| compound | symmetry | case | expt. | functional | remark | result |
|---|---|---|---|---|---|---|
| Ga<sub>4</sub>PAsSb<sub>2</sub> | I-4, tetragonal | S incorporated on the P sublattice, 1/4 substitution | - | HSE | - | calculated widest gap near the Fermi level 0.990 eV; calculated gap between filled and empty levels 0.000 eV |
| beta-TaNO | P21/c | P substituting for N, 6.25% P | undoped TaNO (P21/c): band gap 2.5 eV | HSE | - | calculated widest gap near the Fermi level 2.207 eV; calculated gap between filled and empty levels 2.207 eV |
| RbKPdBr<sub>4</sub> | Pmmm, orthorhombic | neutral K-on-Rb antisite, cell size N<sub>atoms</sub> = 28 | - | HSE | doubtful | calculated widest gap near the Fermi level 2.637 eV |
| Cd<sub>5</sub>HgSe<sub>5</sub>Te | Cm, monoclinic | In incorporated on the Cd sublattice (site 5 of 5), 1/15 substitution | - | HSE | - | calculated widest gap near the Fermi level 0.714 eV; calculated gap between filled and empty levels 0.000 eV |
| K<sub>2</sub>TaNbO<sub>6</sub> | Imm2, orthorhombic | neutral O vacancy (site 1 of 3), cell size N<sub>atoms</sub> = 30 | undoped KTa0.5Nb0.5O3 (alloy): band gap 3.6 eV | LDA | doubtful: the moment doesn't fit the electron count, so bands are partly filled on this k-mesh | calculated widest gap near the Fermi level 1.839 eV; calculated gap between filled and empty levels 0.000 eV |
| Ruddlesden-Popper Ba2SnO4 | I4/mmm | - | - | PBE0 | - | calculated widest gap near the Fermi level 5.187 eV; calculated gap between filled and empty levels 5.187 eV |
| In<sub>5</sub>P<sub>2</sub>As<sub>2</sub>Sb | Cm, monoclinic | - | - | HSE | - | calculated widest gap near the Fermi level 0.428 eV; calculated gap between filled and empty levels 0.428 eV |
| elpasolite K<sub>2</sub>LiAlH<sub>6</sub> | - | neutral H vacancy, cell size N<sub>atoms</sub> = 40 | - | RS-DDH | doubtful | calculated widest gap near the Fermi level 1.878 eV |